Calculated properties

formula, symmetry, system, functional, remark, result
Pt2Co4NiAl7, "Pm, No. 6", -, PBEsol+DMFT, -, largest lasting moment of a d shell in the paramagnet 0.377 μB; largest instantaneous moment of a d shell 1.349 μB; mass enhancement of the quasiparticles 1.607
B11 TiAg, "P4/nmm, No. 129", "W_Ti defect, 1/16 substitution", PBEsol+DMFT, -, largest lasting moment of a d shell in the paramagnet 0.191 μB; largest instantaneous moment of a d shell 1.677 μB
MnFe2Al, "I4/mmm, No. 139", "Ga_Al defect, 1/8 substitution", PBEsol+DMFT, -, largest lasting moment of a d shell in the paramagnet 2.349 μB; largest instantaneous moment of a d shell 2.804 μB
1T-zirconium ditelluride, "P-3m1, No. 164", "Fe_Zr defect, 1/9 substitution", PBEsol+DMFT, -, largest lasting moment of a d shell in the paramagnet 2.393 μB; largest instantaneous moment of a d shell 2.649 μB
SmCoSb2, "P4/nmm, No. 129", "(100) surface, d_slab = 8.6 Å", PBEsol+DMFT, -, largest lasting moment of a d shell in the paramagnet 0.446 μB; largest instantaneous moment of a d shell 1.453 μB; mass enhancement of the quasiparticles 1.457
Ti4MoC4N, "R-3m, No. 166", "Bi_Mo defect, 1/4 substitution", PBEsol+DMFT, -, largest lasting moment of a d shell in the paramagnet 0.132 μB; largest instantaneous moment of a d shell 1.741 μB
Mn3Co2Pt2Ni5, Pm, "neutral Mn vacancy (next to 2 Co, 9 Ni and 1 Pt), 24-atom cell", PBEsol+DMFT, -, largest lasting moment of a d shell in the paramagnet 3.647 μB; largest instantaneous moment of a d shell 3.794 μB
RbIrTe2, "R-3m, No. 166", "Co_Ir defect, 1/7 substitution", PBEsol+DMFT, -, largest lasting moment of a d shell in the paramagnet 0.043 μB; largest instantaneous moment of a d shell 1.311 μB
CaRuPb2O6, "P2_1/c, No. 14", -, PBEsol+DMFT, -, largest lasting moment of a d shell in the paramagnet 1.314 μB; largest instantaneous moment of a d shell 2.050 μB
MnC4N6 (manganese dicyanamide), "P4_2/mnm, No. 136", -, PBEsol+DMFT, not the ground state, largest lasting moment of a d shell in the paramagnet 4.791 μB; largest instantaneous moment of a d shell 4.812 μB
CaNiN (calcium nickel nitride), "P4_2/mmc, No. 131", "C_N defect, 1/8 substitution", PBEsol+DMFT, -, largest lasting moment of a d shell in the paramagnet 0.180 μB; largest instantaneous moment of a d shell 1.031 μB
CaPbTi2O6, Amm2, "neutral Ti interstitial, 40-atom cell", PBEsol+DMFT, -, largest lasting moment of a d shell in the paramagnet 0.933 μB; largest instantaneous moment of a d shell 1.534 μB